DFT results

YGaS3 [Ama2], Ga vacancy
functional: r²SCAN+rVV10 with HSE06 band edges
remark: further charges may be stable
unpaired electrons (charge +3): 0.00
unpaired electrons (charge +1): 0.00
unpaired electrons (charge -1): 0.00
unpaired electrons (charge -2): 1
unpaired electrons (charge -3): 0.00

SrAu<sub>2</sub>O<sub>4</sub> [I4<sub>1</sub>/a, no. 88], O-site N
functional: r²SCAN with HSE06 band edges
unpaired electrons (charge +1): 0.00
unpaired electrons (charge 0): 1
unpaired electrons (charge -1): 0.00